Simulation summary

[DFT (r2SCAN)] CdCuSi2P4 (I-4): volume per atom = 19.4 Å3/atom
[DFT (r2SCAN)] MoBiO4 (Pnc2): unit-cell parameter a = 5.193 Å, b = 5.449 Å, lattice parameter c = 5.582 Å, volumetric mass density = 7.755 g/cm³, average distance from each atom to its closest neighbor = 1.936 Å, minimum nearest-neighbour distance = 1.849 Å